DFT results

Within r2SCAN, Al1 Ir1 O6 Pd1 (P-31c) is found to have a field gradient Vzz (Ir) of 13.2 ×10²¹ V/m² and a field gradient's asymmetry (Ir) of 0.00. Au1 Pt1 Sr2 (P2_1/m) was studied in r2SCAN, where its field gradient Vzz (Pt) equals 11.7 ×10²¹ V/m², its field gradient's asymmetry (Pt) equals 0.38, its field gradient Vzz (Au) equals 18.3 ×10²¹ V/m², its field gradient's asymmetry (Au) equals 0.58, its quadrupole coupling size (Au) equals 242 MHz and its highest NQR line (Au) equals 128 MHz. Within r2SCAN, SrYAuSi3 (Fmmm) is found to have a field gradient Vzz (Au) of 26.2 ×10²¹ V/m², a field gradient's asymmetry (Au) of 0.14, a quadrupole coupling size (Au) of 347 MHz and a highest NQR line (Au) of 174 MHz. Within r2SCAN, In1 Mg8 Pt2 (C2/m) is found to have a field gradient Vzz (Pt) of -5.75 ×10²¹ V/m² and a field gradient's asymmetry (Pt) of 0.02. Sr3AgAu2 (Cmmm) was studied in r2SCAN, where its field gradient Vzz (Au) equals -1.74 ×10²¹ V/m², its field gradient's asymmetry (Au) equals 0.17, its quadrupole coupling size (Au) equals 23.1 MHz and its highest NQR line (Au) equals 11.6 MHz. Within r2SCAN+rVV10, Br6 I1 Ir1 (C2/m) is found to have a field gradient Vzz (Ir) of -10.4 ×10²¹ V/m², a field gradient's asymmetry (Ir) of 0.97, a quadrupole coupling size (Ir) of 205 MHz and a highest NQR line (Ir) of 118 MHz. Within r2SCAN, BaPt4Sn2 (I4/mcm) is found to have a field gradient Vzz (Pt) of -15.3 ×10²¹ V/m² and a field gradient's asymmetry (Pt) of 0.99. Ag5 Au2 Ba4 (P2/m) was studied in r2SCAN, where its field gradient Vzz (Au) equals 26.1 ×10²¹ V/m², its field gradient's asymmetry (Au) equals 0.20, its quadrupole coupling size (Au) equals 345 MHz and its highest NQR line (Au) equals 174 MHz.